DFT results

HSE06 hybrid DFT gives rhombohedral Sn2In4Ag3Au3Pd3 (R3, no. 146) (remark: doubtful: the cell and its end members may not have kept one structure) an energy of mixing from PdAuAgSn2 and PdAuAgIn2 in the P3m1 structure of -20.61 meV/atom.
GGA-PBEsol gives rhombohedral Sn5InAg3Au3Pd3 (R3, no. 146) (remark: doubtful: the cell and its end members may not have kept one structure) an energy of mixing from PdAuAgSn2 and PdAuAgIn2 in the P3m1 structure of -6.097 meV/atom.
HISS predicts that rhombohedral SnIn5Ag3Au3Pd3 (R3, no. 146) (remark: doubtful: the cell and its end members may not have kept one structure) has an energy of mixing from PdAuAgSn2 and PdAuAgIn2 in the P3m1 structure of -13.04 meV/atom.